First-principles data

amorphous In2O3, O atom (bonded to 3 In; 2.91 Å from the defect) at interstitial H (charge +1; as a hydroxyl; nearest metals In at 2.5 Å, In at 2.5 Å, In at 2.7 Å, In at 2.8 Å and In at 2.9 Å) | r2SCAN meta-GGA (remark: not checked against measurements; a learned potential made the glass; without the cell's charged background, about 0.2 eV higher per unit of positive charge; with the core hole its sign may differ) | initial-state O 1s core-level binding energy shift relative to the O average in the defect-free film: -0.30 eV | defect-induced initial-state shift in the O 1s binding energy of the same atom: 0.07 eV
surface-bound CH₃NC(CH₂)NCH₃ on silicon-terminated NiSi₂(111) | optB88-vdW//rev-vdW-DF2 (remark: the same calculation in rev-vdW-DF2 missed its lab check) | ΔE_form with CH₄, NH₃ and H₂ gases as the energy reference: 3.38 eV
amorphous In-Ga-Zn oxide (In:Ga:Zn = 2:1:1), O atom (bonded to 2 In and 2 Zn; 2.71 Å from the defect) at interstitial H (charge -1; as a hydroxyl; nearest metals Zn at 2.5 Å, Ga at 2.8 Å, In at 2.8 Å, In at 3.0 Å and In at 3.0 Å) | LAK on r²SCAN geometries (remark: such values missed their lab check; a learned potential made the glass; it may ionize in a larger cell; metals trap two of the electrons, and in HSE06 such forms are almost never as stable as charge +1) | oxygen-17 quadrupolar coupling C_Q: -3.13 MHz
methylated amorphous SiO₂ as a model for SiOCH, with 2.8 Si–CH₃ nm⁻² and 1.4 OH nm⁻², reaction O-H* + Ru(EtCp)2 → O-Ru(EtCp)* + EtCpH (Ru(EtCp)2 = bis(ethylcyclopentadienyl)ruthenium) at a full inhibitor layer of (dimethylamino)dimethyl(3,3,3-trifluoropropyl)silane (bound by SiMe2(C2H4CF3)(NMe2) + H* → SiC5H10F3* + C2H7N; 0.7 per nm²), in-plane cell area 1.45 nm², pressure of the gas 10 Pa | transition-state theory on r²SCAN+rVV10 (remark: not checked against measurements; includes a rearrangement of the surface; one patch of a glass that a learned potential made; the slab may have a lower form; with estimated vibrations) | Arrhenius-form activation energy for release of the gaseous product from the surface at 250 °C: 1.37 eV | log10 of the attempt frequency for desorption of the volatile product in s⁻¹ at 250 °C: 19.2 | log10(k_des/s⁻¹) of the gaseous product at 250 °C: 6.1
gas-phase reaction SeI2 + NH3 → SeI(NH2) + HI | PBE0-D3(BJ) (remark: not checked against measurements; the saddle lies below the separated products; the barrier from the reactants' complex may be much higher) | ΔH‡ (298 K), one step, relative to separated reactants: 56.3 kJ/mol | activation entropy at 298 K and 1 bar for a single step, relative to separated reactants: -149 J/(mol K)
Mo₅Si₃ (I4/mcm, tetragonal), Mo_Si, Wyckoff multiplicity 4, site symmetry 422 | RPBE + dilute-defect thermodynamics (remark: not checked against measurements) | apparent activation energy of defect formation at 300 °C in the perfectly stoichiometric compound: 1.88 eV | effective defect formation energy E_f,eff from the local Arrhenius slope of concentration at 300 °C, off-stoichiometric with 0.2 at.% excess Mo: 0.87 eV | effective defect formation energy E_f,eff from the local Arrhenius slope of concentration at 300 °C, off-stoichiometric with 0.2 at.% excess Si: 3.46 eV
cyclo[CH2CH2CH2CH2CH2CH] adsorbed on Mo/Si-terminated tetragonal MoSi2(110) | RPBE//rev-vdW-DF2 (remark: the same calculation in rev-vdW-DF2 missed its lab check) | reaction energy of formation from gaseous CH₄ and gaseous H₂: 5.82 eV
gaseous Ta(SH)3, name: tris(sulfanyl)tantalum | ωB97M-V without VV10//ωB97X-D3(BJ) (remark: a ground state's spin is unsure) | net dipole moment: 0.38 D
reaction of SiH₂Cl₂ with Si₂Cl₆ to form SiH₂ClSiCl₃ and SiCl₄ in the gas phase | transition-state theory with Eckart tunneling on ωB97M-V//ωB97X-D3(BJ) (remark: not checked against measurements) | log₁₀[k_∞(100 °C)/(cm³ molec⁻¹ s⁻¹)]: -51.8 | log₁₀[k_∞(200 °C)/(cm³ molec⁻¹ s⁻¹)]: -44.0 | log₁₀[k_∞(300 °C)/(cm³ molec⁻¹ s⁻¹)]: -39.0 | log₁₀[k_∞(400 °C)/(cm³ molec⁻¹ s⁻¹)]: -35.4
free pair of neutral helium and rubidium atoms, lowest potential curve found, separated-atom asymptote set to zero | scalar-relativistic r²SCAN (remark: not checked against measurements) | interaction energy ΔE_int at 0.7 Å: 76.93 eV | interaction energy ΔE_int at 0.8 Å: 51.34 eV | interaction energy ΔE_int at 0.9 Å: 35.82 eV | interaction energy ΔE_int at 1 Å: 25.65 eV | interaction energy ΔE_int at 1.1 Å: 18.55 eV | interaction energy ΔE_int at 1.2 Å: 13.42 eV
H-covered GaP(001)-2×2, reaction InCH3(g) → InCH3* (adsorption of a growth species), one H on each dimer, 1.18 nm² cell | r²SCAN+rVV10 (remark: its k-points omit Γ, so the gap may be too wide) | highest occupied level of the slab (before adsorption, relative to vacuum): -5.05 eV | lowest unoccupied level of the slab (before adsorption, relative to vacuum): -3.16 eV | highest occupied level of the slab (with the molecule adsorbed, relative to vacuum): -4.81 eV | lowest unoccupied level of the slab (with the molecule adsorbed, relative to vacuum): -3.22 eV
monoclinic HfO₂ (P2₁/c, monoclinic), Sn_Hf-Nᵢ pair, charge -1, on the O site with 3 Hf at 2.04 to 2.14 Å, atom: Sn with 1 N at 2.06 Å and 6 O at 2.07 to 2.29 Å, part of the defect | r²SCAN ΔSCF (remark: such values missed their lab check, which had only other elements) | ΔE_B(Sn 3d) relative to Sn_Hf (q = 0): -0.39 eV | initial-state contribution to the Sn 3d core-level shift relative to substitutional Sn on the Hf site in charge state 0: -0.26 eV | Sn 3d XPS shift due to final-state effects (referenced to tin substituting for hafnium in the 0 charge state): -0.13 eV
fluorinated m-ZrO₂(1̄11), F areal density 18.0 × 10¹⁴ cm⁻², reaction Zr* + 4 F* + 4 Ga(NMe2)3(g) → Zr vacancy + Zr(NMe2)4(g) + 4 GaF(NMe2)2(g) at a top Zr atom (originally bonded to already come out onto the surface, 6.4 Å from its site, and has 6 F), restructured surface, 1.33 nm² supercell | r²SCAN+rVV10 (remark: this method missed its lab check on which materials etch; the surface has many rebuilt forms, and lower ones may exist; the surface is metastable, as it has a lower form) | ΔE_rxn per atom removed (overall reaction): 4.50 eV
bare W(110), reaction C5H13O2Si* → C3H7* + C2H6O2Si* at a full inhibitor layer of trimethoxy(propyl)silane (bound by Si(nPr)(OMe)3 → SiC5H13O2* + CH2O* + ½ H2; 2.0 per nm²), 1.48 nm² cell | transition-state theory on rev-vdW-DF2//r²SCAN+rVV10 (remark: r2SCAN+rVV10 missed its lab check on layers' densities and losses; an unconfirmed saddle; the product can fall back, so it assumes a further step that takes 1 s; the products may lie far above their lowest places; with estimated vibrations) | log10(net TOF / s⁻¹) at 150 °C, without competing reactions: -12.8 | log10(net TOF / s⁻¹) at 250 °C, without competing reactions: -10.4 | log10(net TOF / s⁻¹) at 350 °C, without competing reactions: -8.7 | log10(net TOF / s⁻¹) at 450 °C, without competing reactions: -7.5
the gas-phase dissociation Pt(OH) → Pt + OH | r²SCAN-D4//ωB97X-D3(BJ) (remark: not checked against measurements; a ground state's spin is unsure) | bond strength (BDE, 0 K): 3.31 eV
the gas-phase reaction Ni(Me-amd)2 → Ni(Me-amd)(CH3) + CH3NCNCH3, Me-amd: N,N'-dimethylacetamidinate | transition-state theory on CCSD(T)//PBE0-D3(BJ) with Lindemann falloff (remark: the same calculation in ωB97M-V missed its lab check on main-group rates; the saddle lies below the separated products; the program warned about an electronic state; a ground state's spin is unsure; a bond opens before this saddle, over an unknown barrier; the products need a change of spin) | log10 of the upper limit to the rate constant in s⁻¹ at 300 °C in 100 Pa of N₂: -5.4
amorphous InZnO_x (In/Zn = 1/3), O atom (bonded to 2 In and 2 Zn at 1.97 to 2.25 Å), melt-quench model no. 2, without defects | r2SCAN meta-GGA (remark: such values missed their lab check; a learned potential made the glass) | oxygen-17 quadrupolar coupling C_Q: 2.01 MHz | asymmetry η_Q of the quadrupole coupling tensor: 0.71
the gas-phase reaction Si(CH3)2(N(CH3)2)2 + Si(OCH3)(OSiH3)3 → Si(CH3)2(N(CH3)2)(OSi(OSiH3)3) + N(CH3)3, second reactant: a molecular model of a methoxy group; surface modeled: silica | ωB97X-D3(BJ) | Si–O internuclear separation for the new bond in the first-listed product: 1.66 Å | Mayer's bond order for the new silicon-oxygen bond in the first-listed product: 1.07 | Hirshfeld atomic charge of the silicon at the reaction centre in the first product: 0.47 e | C-N bond length in the second product (bond formed by the reaction): 1.45 Å | Mayer bond order of the new C-N bond in the second product: 1.01 | net charge on the second product's reaction-site carbon from Hirshfeld population analysis: -0.07 e
amorphous InGaZnO4 of low density (5.53 g/cm³), In atom (bonded to 6 O; 3.51 Å from the defect) at an O vacancy holding one H (charge -1; as H on metal; the missing O was bonded to 2 In and 1 Zn; nearest metals In at 2.0 Å, In at 2.1 Å, Zn at 2.7 Å, Zn at 3.5 Å and In at 3.6 Å) | LAK on r²SCAN geometries (remark: such values missed their lab check, which had only other elements; a learned potential made the glass; it may ionize in a larger cell; metals trap two of the electrons, and in HSE06 such forms are almost never as stable as charge +1) | ¹¹⁵In quadrupolar coupling constant C_Q: -151 MHz
RuCp2 adsorbed on Si(100)-(2×1), with one F on each dimer atom, intact molecule, surface coverage 0.85 nm^-2 | r²SCAN+rVV10 (remark: the gap nearly closes, so it's sensitive to the cell and method) | d_min(Ru_ads···F_surf), nonbonded: 3.57 Å
amorphous Al2O3 with 7.2 OH per nm², reaction OH* + pyrrole → NC4H4* + H2O, 1.11 nm² cell | rev-vdW-DF2//r²SCAN+rVV10 (remark: r2SCAN+rVV10 missed its lab check on barriers; includes a surface proton's move; one patch of a glass that a learned potential made; other bonds change too; the slab has a lower form) | E_TS − E_IS, with the adsorbed state as initial state (IS): 1.07 eV
dissociative electron ionisation of an isolated SbClBr₂ molecule into SbBr₂⁺, atomic chlorine and 2 outgoing electrons | ωB97M-V//ωB97X-D3(BJ) (remark: not checked against measurements) | minimum energy thermochemically required for the reaction at 0 K: 11.42 eV
amorphous In-Ga-Zn oxide (In:Ga:Zn = 2:1:3), O atom (bonded to 2 In and 2 Zn; 3.13 Å from the defect) at interstitial H (charge +1; as a hydroxyl; nearest metals Zn at 2.5 Å, Zn at 2.5 Å, In at 2.7 Å, Zn at 2.7 Å and In at 3.0 Å) | r2SCAN meta-GGA (remark: such values missed their lab check; a learned potential made the glass; the sign means little, as η is near 1) | oxygen-17 quadrupolar coupling C_Q: 1.16 MHz | asymmetry η_Q of the quadrupole coupling tensor: 0.98
rhombohedral YOF, Si_F | r²SCAN with HSE06 band edges (remark: a charge may not be stable; the host's gap may be too narrow; the carriers probably lie mostly on the host's atoms) | trap level E_t − E_v (3-/2-): 5.57 eV | trap depth E_c − E_t (3-/2-): 1.07 eV